First-principles data

r²SCAN + spin-orbit coupling + Boltzmann transport predicts that monoclinic AuAl in P2_1/m, #11 (remark: the same calculation in r2SCAN missed its lab check) has a phonon-limited resistivity at 373 K (xx, along a) of 27.1 μΩ cm, a phonon-limited resistivity at 373 K (yy, along b) of 21.3 μΩ cm, a phonon-limited resistivity at 373 K (zz) of 11.7 μΩ cm, a phonon-limited resistivity at 373 K (xz) of 0.987 μΩ cm and a phonon-limited resistivity at 373 K (averaged over directions) of 17.7 μΩ cm.
RPBE + Boltzmann transport gives MgAu2Ga in P63/mmc (remark: the same calculation in r2SCAN missed its lab check) a phonon-limited resistivity at 373 K (along a) of 11.0 μΩ cm, a phonon-limited resistivity at 373 K (along c) of 37.6 μΩ cm and a phonon-limited resistivity at 373 K (averaged over directions) of 14.3 μΩ cm.
r²SCAN + spin-orbit coupling + Boltzmann transport gives hexagonal palladium silicide in P-62m, #189 (remark: the same calculation in r2SCAN missed its lab check; the phonons aren't converged) a phonon-limited resistivity at 373 K (along a) of 32.4 μΩ cm, a phonon-limited resistivity at 373 K (along c) of 23.9 μΩ cm and a phonon-limited resistivity at 373 K (averaged over directions) of 29.0 μΩ cm.
r²SCAN + spin-orbit coupling + Boltzmann transport predicts that tetragonal YRu2Si2 in I4/mmm, #139 (remark: the same calculation in r2SCAN missed its lab check) has a phonon-limited resistivity at 373 K (along a) of 24.3 μΩ cm, a phonon-limited resistivity at 373 K (along c) of 14.7 μΩ cm and a phonon-limited resistivity at 373 K (averaged over directions) of 20.0 μΩ cm.